DFT results

formula & symmetry & system & theory & result & experiment \\
\hline
Li2FeO3 & Fdd2, no. 43 & - & r²SCAN & D_calc 3.90 g/cc; E_compound − E_competing phases 10 meV atom⁻¹; cohesive energy (E_coh) 4.61 eV/atom & - \\
Pm2Zn6Si3 & P-62m, no. 189 & - & r²SCAN & D_calc 6.52 g/cc; E_compound − E_competing phases -25 meV atom⁻¹; DOS(EF) 0.13 per eV per atom & - \\
AlBr3 & P21/c & - & r2SCAN+D4 & D_calc 3.33 g/cc; E_compound − E_competing phases 14 meV atom⁻¹ & density = 3.2 g/cm³ (given as relative density) \\
Co3Ni2Pt & C2/m & - & r²SCAN & D_calc 11.73 g/cc; cohesive energy (E_coh) 4.89 eV/atom; DOS(EF) 0.94 per eV per atom & - \\
Y4Ir7Ga6 & Im-3m & no spin & r²SCAN & D_calc 12.02 g/cc; cohesive energy (E_coh) 5.74 eV/atom; DOS(EF) 0.46 per eV per atom & - \\
Mg2NiSn & F-43m & - & r²SCAN & D_calc 5.44 g/cc; E_compound − E_competing phases 206 meV atom⁻¹; cohesive energy (E_coh) 2.86 eV/atom; DOS(EF) 0.33 per eV per atom & - \\
Na2MgRuH6 & Fm-3m, no. 225 & - & r²SCAN & D_calc 3.09 g/cc; E_compound − E_competing phases 61 meV atom⁻¹; cohesive energy (E_coh) 2.73 eV/atom & - \\
KCr2P2 & I4/mmm, no. 139 & - & r2SCAN+rVV10 & D_calc 3.29 g/cc; cohesive energy (E_coh) 3.63 eV/atom; DOS(EF) 0.31 per eV per atom & - \\
Ba2Cr3O4Cl2 & I4/mmm, no. 139 & - & r²SCAN & D_calc 4.27 g/cc; E_compound − E_competing phases 111 meV atom⁻¹; cohesive energy (E_coh) 4.96 eV/atom & - \\
LiVMoO6 & Ama2, no. 40 & - & GGA-PBE & D_calc 1.50 g/cc; E_compound − E_competing phases 17 meV atom⁻¹; cohesive energy (E_coh) 5.74 eV/atom & - \\
BaPd2Sb2 & P4/nmm, no. 129 & - & r2SCAN+rVV10 & D_calc 8.16 g/cc; E_compound − E_competing phases -37 meV atom⁻¹; cohesive energy (E_coh) 4.21 eV/atom; DOS(EF) 0.49 per eV per atom & - \\
inverse trirutile V2WO6 & - & - & r2SCAN+rVV10 & D_calc 6.75 g/cc; E_compound − E_competing phases -25 meV atom⁻¹; cohesive energy (E_coh) 6.52 eV/atom & density = 6560 kg/m³ \\
KCoO2 & P4/mmm & - & r2SCAN+U & D_calc 3.76 g/cc; E_compound − E_competing phases 267 meV atom⁻¹; DOS(EF) 0.17 per eV per atom & KCoO2 (tetragonal, P4/nmm): density = 3.65 g/cm³ (powder, directly measured, not X-ray density) \\
Ca2MnCoH8 & Amm2, no. 38 & - & GGA-PBEsol & D_calc 3.39 g/cc; DOS(EF) 0.22 per eV per atom & - \\
LaNiO3 & Pnma, no. 62 & - & r2SCAN+U & D_calc 7.16 g/cc; E_compound − E_competing phases -41 meV atom⁻¹; DOS(EF) 0.11 per eV per atom & LaNiO3 (rhombohedral, R-3c): density = 7.219 g/cm³ \\
KMnBr3 & Pnma, no. 62 & - & r2SCAN+U+rVV10 & D_calc 3.88 g/cc; E_compound − E_competing phases 22 meV atom⁻¹ & density = 3.85 g/cm³ (NH4CdCl3 type, powder, 298 K, pycnometry) \\
K6Na2OSe & Fm-3m, no. 225 & - & r²SCAN & D_calc 1.48 g/cc; E_compound − E_competing phases 155 meV atom⁻¹; cohesive energy (E_coh) 1.90 eV/atom; DOS(EF) 0.04 per eV per atom & - \\
Li5BiS4 & R-3m & - & r2SCAN+rVV10 & D_calc 3.41 g/cc; cohesive energy (E_coh) 3.53 eV/atom & - \\
LiV4O8 & I-4m2, no. 119 & - & r²SCAN & D_calc 4.02 g/cc; E_compound − E_competing phases 95 meV atom⁻¹; cohesive energy (E_coh) 5.86 eV/atom; DOS(EF) 0.06 per eV per atom & - \\
NaCa2Fe2O5 & C2, no. 5 & - & r2SCAN+U & D_calc 4.21 g/cc & - \\
β-TaRu & - & - & GGA-PBEsol & D_calc 15.13 g/cc; DOS(EF) 1.64 per eV per atom & TaRu (L1_0, P4/mmm): density = 14.83 g/cm³ \\
PrMgIn6 & Fm-3m, no. 225 & - & r2SCAN+rVV10 & D_calc 7.00 g/cc; E_compound − E_competing phases 53 meV atom⁻¹; DOS(EF) 0.45 per eV per atom & - \\
U2NiP2 & P6_3/mmc, no. 194 & - & r²SCAN & D_calc 10.30 g/cc; cohesive energy (E_coh) 5.59 eV/atom; DOS(EF) 0.438 per eV per atom & - \\
V3Cr3BP2 & P-62m, no. 189 & no spin & r²SCAN & D_calc 6.36 g/cc; cohesive energy (E_coh) 4.78 eV/atom; DOS(EF) 0.33 per eV per atom & - \\
Zr6Pb2Se & P-62m & - & r²SCAN & D_calc 8.62 g/cc; E_compound − E_competing phases 10 meV atom⁻¹; cohesive energy (E_coh) 5.27 eV/atom; DOS(EF) 0.56 per eV per atom & - \\
ThS2 & P-3m1, no. 164 & - & r2SCAN+rVV10 & D_calc 5.50 g/cc; cohesive energy (E_coh) 6.29 eV/atom & ThS2 (Pnma): density = 7.3 g/cm³ (pycnometry), cohesive energy = 6.15 eV per atom (heats of formation) \\
Li2SnSiS4 & I-42m, no. 121 & - & r2SCAN+rVV10 & D_calc 3.06 g/cc; E_compound − E_competing phases 25 meV atom⁻¹; cohesive energy (E_coh) 3.99 eV/atom & - \\
Fe3Ga3O8 & C2/m & - & r2SCAN+U & D_calc 5.69 g/cc; E_compound − E_competing phases 14 meV atom⁻¹ & - \\
LaCuSnS3 & Cmcm, no. 63 & - & GGA-PBEsol & D_calc 5.40 g/cc & - \\
LaCuPb & P63mc & - & r²SCAN & D_calc 8.91 g/cc; cohesive energy (E_coh) 4.08 eV/atom; DOS(EF) 0.10 per eV per atom & - \\
CsNi8Bi8 & P4/m, no. 83 & - & r2SCAN+rVV10 & D_calc 9.40 g/cc; E_compound − E_competing phases 37 meV atom⁻¹; cohesive energy (E_coh) 3.59 eV/atom; DOS(EF) 0.62 per eV per atom & - \\
VI3 & R-3 & - & r²SCAN & D_calc 4.77 g/cc; cohesive energy (E_coh) 2.82 eV/atom & density = 5.21 g/cm³ (rhombohedral) \\